Crystal	Space group	Functional	Remark	Alloy formation enthalpy from the C2/m parent compounds MgSn₂O₃ and MgGe₂O₃ [meV/atom]
Ge1 Mg2 O6 Sn3	#8	r2SCAN	doubtful: the cell and its end members may not have kept one structure	-1.961